| Crystal | Symmetry | Case | Method | Remark | Result |
|---|---|---|---|---|---|
| zircon (ZrSiO<sub>4</sub>) | - | substitutional Ta on the Si site, with the pure elements as reservoirs | rev-vdW-DF2 with HSE06 band edges | not converged with the cell's size; not checked against measurements | defect formation energy E^f for a mid-gap Fermi level 1.73 eV; most stable charge state with the Fermi level at midgap 1 e |
| indium antimonide-I | - | substitutional Bi on the Sb site, with the pure elements as reservoirs | HSE06 | an unsure finite-size correction; not checked against measurements | defect formation energy E^f for a mid-gap Fermi level 0.37 eV; most stable charge state with the Fermi level at midgap 0.00 e; defect formation energy ΔH<sub>D</sub>,q (q = 0, E<sub>F</sub> = E<sub>V</sub>) 0.37 eV |
| InAlP2 | P-4m2 | Co on Al's site, with the pure elements as reservoirs | r2SCAN with HSE06 band edges | not checked against measurements | defect formation energy E^f for a mid-gap Fermi level 1.80 eV; most stable charge state with the Fermi level at midgap -1 e |
| ordered Sc<sub>0.125</sub>Al<sub>0.875</sub>N | Cm, no. 8 | substitutional Bi on the Al site, an ordered alloy, on the 2a site with 4 N neighbours at a mean 1.91 Å, in the growth that favours it most, with chemical potentials relative to the elements of 0 eV for Bi and -2.23 eV for Al | r2SCAN with HSE06 band edges | the host itself is unstable; the chemical potentials are unsure; not checked against measurements | defect formation energy E^f for a mid-gap Fermi level 4.55 eV |